Calculated properties

1. N/Ru(0001) (single adatom): r2SCAN+rVV10 d(ad–Ru), shortest, most stable site 1.91 Å, Δz from the clean surface's topmost atom, at the most stable binding site 1.04 Å, Bader charge in the ground-state adsorption site -0.92 e, absolute Hirshfeld spin moment of the adatom at its most stable site 0.00 μ_B, energy of the hcp hollow relative to the fcc hollow -0.673 eV